Computed values

According to r²SCAN + Landauer transport, H at the symmetric Σ9 (114)[1-10] tilt GB in W (bcc) (interstitially segregated, 1.17 solute atoms per square nanometre) (remark: this method missed its lab check on pure metals' clean boundaries; may not be converged) has a ΔRA relative to the clean boundary of -0.020 fΩ m², an areal resistance of 1.30 fΩ m², a mean probability of electron backscattering at the interface of 53.1 % and a ballistic Landauer conductance per unit area of 0.4075 ×10¹⁵ S/m².